First-principles data

Formula, Symmetry, Theory, Remark, Reciprocal of the direction-averaged inverse hole effective mass [mₑ]
Ir4N3P5, #1, PBEsol, doubtful: the gap is so narrow that the bands may be inverted, 0.281